Computed values

Crystal; Space group; Method; Result
VTe2; P-6m2, No. 187; r2SCAN+rVV10; enthalpy of formation -0.41 eV/atom
TlSCN; Pbcm, No. 57; DFT-r2SCAN; "C11 36.9 GPa; C12 21.7 GPa; C13 14.7 GPa; C22 38.3 GPa; C23 14.4 GPa; C33 23.5 GPa"
Sc12Co6Ge; Im-3; DFT-r2SCAN; enthalpy of formation -0.25 eV/atom
CsK2Br3; P-3m1, No. 164; r2SCAN+rVV10; "me* in the ab plane 0.39 mₑ; me* along c 0.40 mₑ"
Sr2CaGa; I-4; DFT-r2SCAN; "Ca magnetic moment 0.07 μB; Ga magnetic moment -0.14 μB"
Y2W2Ge2C; C2/m; DFT-r2SCAN; "yttrium electric field gradient (Vzz) 2.57 ×10²¹ V/m²; yttrium electric field gradient (EFG) asymmetry parameter 0.11; tungsten electric field gradient (Vzz) -30.9 ×10²¹ V/m²; tungsten electric field gradient (EFG) asymmetry parameter 0.02; germanium electric field gradient (Vzz) 8.79 ×10²¹ V/m²; germanium electric field gradient (EFG) asymmetry parameter 0.48"
K2NaAg3(CN)6; P-31m; DFT-r2SCAN; enthalpy of formation -0.04 eV/atom
RaPuF6; R-3m; r2SCAN+U; enthalpy of formation -3.90 eV/atom
NbPt3Zn2; P4/mmm, No. 123; DFT-r2SCAN; incompressibility 210 GPa
Ag3AsSe3; C2/c; DFT-r2SCAN; CBM effective mass 0.88 mₑ
Sc3RuIr2; P-3m1, No. 164; DFT-r2SCAN; "bare intraband plasma frequency ħω_p 6.02 eV; lowest principal unscreened plasma frequency 5.94 eV; lowest plasmon energy ħω_pl 11.72 eV; plasmonic figure of merit −ε′/ε″ at 633 nm 0.45; percentage of solar radiation absorbed by an opaque slab 41 %; daylight transmittance of a 10 nm film 38 %"
VMo8; I4/mmm, No. 139; DFT-r2SCAN; "plasma frequency 7.43 eV; r.m.s. Fermi speed 8.01 ×10⁵ m/s; product of electrical resistivity ρ and carrier mean free path λ 7.53 ×10⁻¹⁶ Ω m²; minimum plasma frequency 7.31 eV; ħω_p (max) 7.67 eV; product of resistivity and electron mean free path along the most favourable axis 7.12 ×10⁻¹⁶ Ω m²"
Ba3MgRhO6; R-3c; r2SCAN shifted to the HSE06 gap; "long-wavelength refractive index 2.29; ion-clamped dielectric constant 5.24; long-wavelength Δn 0.415; birefringence Δn at 589 nm 0.983; photon energy at which the direct absorption coefficient reaches 1 μm⁻¹ 1.70 eV; theoretical energy difference ΔE (absorption onset minus band gap) 0.13 eV"
KRu2P2; I4/mmm, No. 139; DFT-r2SCAN; "plasma frequency 3.51 eV; r.m.s. Fermi speed 4.66 ×10⁵ m/s; product of electrical resistivity ρ and carrier mean free path λ 19.2 ×10⁻¹⁶ Ω m²; minimum plasma frequency 2.37 eV; ħω_p (max) 3.95 eV; product of resistivity and electron mean free path along the most favourable axis 15.4 ×10⁻¹⁶ Ω m²"
Bi2Sn5S8; P-3m1; r2SCAN+rVV10; volume per atom 24.8 A^3/atom
Fe9Al15O32; C2; r2SCAN+U; electron effective mass along b 40 mₑ
Ti2CAs; P63/mmc; DFT-r2SCAN; "Ti 3d electron count per atom (filled states) 2.8; occupied Ti 3d band center relative to the Fermi level -2.62 eV; C 2p electron count per atom (filled states) 3.4; occupied C 2p band center relative to the Fermi level -3.39 eV; As 4s electron count per atom (filled states) 1.6; occupied As 4s band center relative to the Fermi level -11.30 eV"
Sr2Cu3AgSn4; P-4m2, No. 115; DFT-r2SCAN; "R at λ = 450 nm 42 %; R at λ = 550 nm 46 %; R at λ = 633 nm 64 %; R at λ = 650 nm 66 %"
Y2Co; C2/m, No. 12; DFT-r2SCAN; "plasma frequency 1.96 eV; r.m.s. Fermi speed 2.29 ×10⁵ m/s; product of electrical resistivity ρ and carrier mean free path λ 31.5 ×10⁻¹⁶ Ω m²; minimum plasma frequency 1.72 eV; ħω_p (max) 2.38 eV; product of resistivity and electron mean free path along the most favourable axis 23.7 ×10⁻¹⁶ Ω m²"
YScMg6; P4/mmm; DFT-r2SCAN; "shear modulus μ 18.2 GPa; E-modulus 47.9 GPa; Poisson's ratio 0.32; calculated density 2.41 g/cc; bulk modulus B 43.3 GPa; universal elastic anisotropy (AU) 11"
LaBiMn2O6; Pmc21; r2SCAN+U; Mn magnetic moment 3.37 μB
WF5; C2/c, No. 15; r2SCAN+U+rVV10; mean W spin magnetic moment including the spin polarization it induces 1 μB
BaTi4S8; R-3m; DFT-r2SCAN; "C11 114 GPa; C12 19.3 GPa; C13 16.8 GPa; C33 61.6 GPa; C44 15.1 GPa; C14 -6.3 GPa"
Pd12AuSn3; P4/mmm, No. 123; DFT-r2SCAN; "Pd 4d contribution to N(EF) in states per eV per Pd atom 0.71; Au 5d contribution to N(EF) in states per eV per Au atom 0.42; Sn 5s contribution to N(EF) in states per eV per Sn atom 0.13; Sn 5p contribution to N(EF) in states per eV per Sn atom 0.29"